{"compound": "zinc atom in place of aluminum at the Σ5 [001](210) symmetric tilt grain boundary in L12 Al3Sc", "system": "one solute atom per 1.12 nm²", "method": "PBEsol", "remark": "not checked against measurements", "ΔW_sep per solute atom (Rice-Wang), solute at the most stable site of either fracture surface, negative for embrittlement [eV]": 0.20}
{"compound": "SiOCH model surface of methylated a-SiO2 (2.8 Si-CH3/nm², 1.4 OH/nm²)", "system": "butylsilane adsorbed, 1.45 nm² cell", "method": "transition-state theory on r2SCAN+rVV10", "remark": "not checked against measurements; one patch of a glass that a learned potential made; the slab may have a lower form", "activation energy for molecular desorption from the Arrhenius equation at 250 °C [eV]": 0.49, "log10 of the pre-exponential factor for molecular desorption in s⁻¹ at 250 °C": 17.4, "log10 of the molecular desorption rate constant in s⁻¹ at 150 °C": 11.5, "log10 of the molecular desorption rate constant in s⁻¹ at 250 °C": 12.7}
{"compound": "interstitial F at the Σ9 (221)[1-10] symmetric tilt grain boundary in fluorite CoSi2", "system": "2.36 solute atoms per nm²", "method": "PBEsol + Landauer transport", "remark": "the same calculation in r2SCAN missed its lab check on pure metals' clean boundaries; the solute changed the boundary's structure; may not be converged", "Δγ_GB (specific resistance change from the clean GB) [fΩ m²]": 0.070, "resistance-area product [fΩ m²]": 1.97, "mean electron reflectance [%]": 61.7, "Landauer G/A [×10¹⁵ S/m²]": 0.3137}
{"compound": "Si–Cl hydrolysis of Si(OH)3-Cl (aqueous, HF-assisted)", "system": "3 further explicit waters, etchant at 1 mol/L, direct path with no adduct", "method": "ωB97M-V/C-PCM//B3LYP-D4", "remark": "this method missed its lab check", "overall free-energy barrier ΔG‡ (25 °C, largest climb from the reactants or any earlier minimum) [kJ mol⁻¹]": 52.9, "log10 of the per-bond transition state theory rate in s⁻¹ at 25 °C in 1 M etchant": 3.5}